At the r2SCAN+rVV10 level, CdMnSe₂ in Pna2₁, no. 33 shows a max. atomic moment of 4.24 Bohr magnetons, a μ0M of 0.00 T and an E(lowest non-FM order) − E(FM) of -76 meV per magnetic atom. According to r²SCAN, ZrTi3Mn3Fe3Si2 in P3m1 has a max. atomic moment of 2.30 Bohr magnetons, a μ0M of 0.36 T and an absolute DOS spin polarization at EF of 6 %. At the r2SCAN+rVV10 level, CoAl₂Se₄ in I4̄, no. 82 shows a max. atomic moment of 2.38 Bohr magnetons, a μ0M of 0.00 T and an E(lowest non-FM order) − E(FM) of -10 meV per magnetic atom. According to r²SCAN, Ba₃ScInN₄ in Pmm2, no. 25 has a max. atomic moment of 0.30 Bohr magnetons, a μ0M of 0.01 T and an absolute DOS spin polarization at EF of 28 %. According to r²SCAN, Mn₃Co₃Si₂ in Pn3̄m, no. 224 has a max. atomic moment of 3.02 Bohr magnetons, a μ0M of 1.06 T, an absolute DOS spin polarization at EF of 100 % and an E(lowest non-FM order) − E(FM) of -95 meV per magnetic atom. According to r2SCAN+U, FeReO₄ in P2₁2₁2, no. 18 has a max. atomic moment of 3.86 Bohr magnetons, a μ0M of 0.00 T, an absolute DOS spin polarization at EF of 0.00 % and an E(lowest non-FM order) − E(FM) of -56.9 meV per magnetic atom. At the r²SCAN level, Ba₂LaAg₂ in P4/mmm, no. 123 (remark: the magnetic order is undecided) shows a max. atomic moment of 0.03 Bohr magnetons, a μ0M of 0.02 T and an absolute DOS spin polarization at EF of 14 %. At the r²SCAN level, Mn3FePt2 in Cmmm shows a max. atomic moment of 3.94 Bohr magnetons, a μ0M of 0.00 T, an absolute DOS spin polarization at EF of 0.00 % and an E(lowest non-FM order) − E(FM) of -123 meV per magnetic atom. According to r2SCAN+U, Ca₂MnOsO₆ in P2₁/c, no. 14 has a max. atomic moment of 3.36 Bohr magnetons, a μ0M of 0.00 T and an E(lowest non-FM order) − E(FM) of -95 meV per magnetic atom. At the r²SCAN level, ScW₄B in Pmmn, no. 59 (remark: the magnetic order is undecided) shows a max. atomic moment of 0.60 Bohr magnetons, a μ0M of 0.06 T, an absolute DOS spin polarization at EF of 13 % and an E(lowest non-FM order) − E(FM) of 1 meV per magnetic atom. According to r²SCAN, CsMnTe₂ in I4̄m2, no. 119 has a max. atomic moment of 4.18 Bohr magnetons, a μ0M of 0.31 T, an absolute DOS spin polarization at EF of 100 % and an E(lowest non-FM order) − E(FM) of 26 meV per magnetic atom. At the r²SCAN level, La₂V₂Ge₃ in Immm, no. 71 shows a max. atomic moment of 1.64 Bohr magnetons, a μ0M of 0.00 T, an absolute DOS spin polarization at EF of 0.00 % and an E(lowest non-FM order) − E(FM) of -5 meV per magnetic atom. At the r²SCAN level, FeGaB in P2/c, no. 13 (remark: the magnetic order is undecided) shows a max. atomic moment of 2.10 Bohr magnetons, a μ0M of 0.65 T, an absolute DOS spin polarization at EF of 38 % and an E(lowest non-FM order) − E(FM) of 0.0 meV per magnetic atom. According to r2SCAN+U, Be₄MnO₅ in Pmn2₁, no. 31 has a max. atomic moment of 3.91 Bohr magnetons, a μ0M of 0.00 T and an E(lowest non-FM order) − E(FM) of -223 meV per magnetic atom. At the r2SCAN+U level, YNiCoO4 in P21/m shows a max. atomic moment of 1.69 Bohr magnetons, a μ0M of 0.08 T and an E(lowest non-FM order) − E(FM) of -57 meV per magnetic atom. According to HSE06, Co₄MnO₈ in P2₁/c, no. 14 has a max. atomic moment of 2.55 Bohr magnetons, a μ0M of 0.00 T and an E(lowest non-FM order) − E(FM) of -27 meV per magnetic atom. According to r2SCAN+U, Li₆MnV₂O₆ in P3̄m1, no. 164 has a max. atomic moment of 4.26 Bohr magnetons, a μ0M of 0.00 T and an E(lowest non-FM order) − E(FM) of -107 meV per magnetic atom. According to r2SCAN+U, CaFe8In4V2O24 in C2/m has a max. atomic moment of 3.85 Bohr magnetons, a μ0M of 0.00 T and an E(lowest non-FM order) − E(FM) of -193 meV per magnetic atom. At the r2SCAN+U+rVV10 level, FeNbO₂F₄ in P3m1, no. 156 shows a max. atomic moment of 4.09 Bohr magnetons, a μ0M of 0.00 T and an E(lowest non-FM order) − E(FM) of -62 meV per magnetic atom. At the r²SCAN level, BaSr₂Mn₄Hg₂As₄ in Cmmm, no. 65 shows a max. atomic moment of 3.89 Bohr magnetons, a μ0M of 0.00 T, an absolute DOS spin polarization at EF of 0.00 % and an E(lowest non-FM order) − E(FM) of -394 meV per magnetic atom. According to HSE06, KMnMoO₄F in C2/c, no. 15 has a max. atomic moment of 4.17 Bohr magnetons, a μ0M of 0.00 T and an E(lowest non-FM order) − E(FM) of -22 meV per magnetic atom. According to r²SCAN, MgCrN2 in R-3m has a max. atomic moment of 1.89 Bohr magnetons, a μ0M of 0.63 T and an E(lowest non-FM order) − E(FM) of 10 meV per magnetic atom. At the r²SCAN level, V₂AuGe in Pmmn, no. 59 shows a max. atomic moment of 1.95 Bohr magnetons, a μ0M of 0.00 T and an absolute DOS spin polarization at EF of 0.00 %. At the r²SCAN level, Ni₂Pd₂Pt in I4/mmm, no. 139 shows a max. atomic moment of 1.03 Bohr magnetons, a μ0M of 0.51 T, an absolute DOS spin polarization at EF of 68 % and an E(lowest non-FM order) − E(FM) of 11 meV per magnetic atom.